Within PBEsol+DMFT, LiCoN (space group Pmn21) is found to have a largest paramagnetic-state d-shell local moment at long times of 0.238 μB, a maximum instantaneous local moment of a d shell of 1.564 μB and a quasiparticle mass enhancement 1/Z of 1.448.
Within PBEsol+DMFT, Sc2CoGa (space group P4/mmm) is found to have a largest paramagnetic-state d-shell local moment at long times of 0.536 μB, a maximum instantaneous local moment of a d shell of 1.526 μB and a quasiparticle mass enhancement 1/Z of 1.744.
tetragonal Ba<sub>2</sub>CaCu<sub>2</sub>Tl<sub>2</sub>O<sub>8</sub> (space group I4/mmm) (P = 4 GPa) was studied in PBEsol+DMFT, where its largest paramagnetic-state d-shell local moment at long times equals 0.114 μB, its maximum instantaneous local moment of a d shell equals 0.718 μB and its quasiparticle mass enhancement 1/Z equals 1.373.
Within PBEsol+DMFT, WCo7 (space group Fm-3m) (-1% biaxial strain in the (001) plane) is found to have a largest paramagnetic-state d-shell local moment at long times of 0.823 μB, a maximum instantaneous local moment of a d shell of 1.649 μB and a quasiparticle mass enhancement 1/Z of 1.810.
tetragonal Mn<sub>2</sub>NiZnC (space group P4/mmm) was studied in PBEsol+DMFT, where its largest paramagnetic-state d-shell local moment at long times equals 2.024 μB and its maximum instantaneous local moment of a d shell equals 2.652 μB.
Within PBEsol+DMFT, monoclinic MnFeCo<sub>3</sub>Ni<sub>3</sub> (space group C2/m) is found to have a largest paramagnetic-state d-shell local moment at long times of 2.914 μB and a maximum instantaneous local moment of a d shell of 3.238 μB.
Within PBEsol+DMFT, CrMoF6 (space group R-3) is found to have a largest paramagnetic-state d-shell local moment at long times of 2.944 μB and a maximum instantaneous local moment of a d shell of 3.012 μB.
Within PBEsol+DMFT, tetragonal MnPt<sub>7</sub> (space group I4/mmm) (+2.25% axial strain along [001] at fixed cross-section) is found to have a largest paramagnetic-state d-shell local moment at long times of 4.191 μB and a maximum instantaneous local moment of a d shell of 4.268 μB.